Task: estimate the DFT-r2SCAN result for the perfect dislocation with an angle of 60° between Burgers vector and line direction in Ge (Fd-3m) (Burgers vector 1/2⟨110⟩, line along ⟨110⟩, glide plane (111), core structure: shuffle set, reconstructed, split or spread over 6 Å, dipole array with cores 18 Å apart) (remark: the same calculation in HSE06 missed its lab check; the cell has little or no gap, so it may not be converged).
Answer: highest occupied electronic state referenced to the bulk valence band edge (bulk Eg = 0.34 eV) 0.04 eV and energy of the lowest empty state with respect to the top of the bulk valence band, at a bulk energy gap of 0.34 eV 0.07 eV

Task: estimate the HSE06 on r2SCAN geometries result for the basal 30° Shockley partial in AlN (P63mc) (Burgers vector 1/3⟨1-100⟩, line along ⟨11-20⟩, glide plane (0001), core structure: Al core: glide set, with its core atoms paired along the line; N core: glide set, unreconstructed, dipole array with cores 14 Å apart) (remark: this method missed its lab check; the cell has little or no gap, so it may not be converged).
Answer: energy of the highest occupied state above the bulk valence band maximum, taken over both cores, for a bulk band gap of 5.59 eV 2.00 eV and energy of the lowest empty state with respect to the top of the bulk valence band, taken over both cores, at a bulk energy gap of 5.59 eV 2.23 eV

Task: estimate the dielectric-dependent r2SCAN hybrid on r2SCAN geometries result for 90° Shockley partials in ZnTe (F-43m) (Burgers vector 1/6⟨112⟩, line along ⟨110⟩, glide plane (111), core structure: glide set, unreconstructed, dipole array with cores 20 Å apart) (remark: the same calculation in HSE06 missed its lab check).
Answer: energy of the highest occupied state above the bulk valence band maximum, taken over both cores, for a bulk band gap of 2.5 eV 1.25 eV and energy of the lowest empty state with respect to the top of the bulk valence band, taken over both cores, at a bulk energy gap of 2.5 eV 2.18 eV

Task: estimate the DFT-r2SCAN result for the basal 90° Shockley partial in SiC (P63mc) (4H polytype, Burgers vector 1/3⟨1-100⟩, line along ⟨11-20⟩, glide plane (0001), core structure: glide set, with the double-period reconstruction, dipole array with cores 19 Å apart) (remark: the same calculation in HSE06 missed its lab check).
Answer: energy of the highest occupied state above the bulk valence band maximum, taken over both cores, for a bulk band gap of 2.61 eV 0.48 eV and energy of the lowest empty state with respect to the top of the bulk valence band, taken over both cores, at a bulk energy gap of 2.61 eV 2.40 eV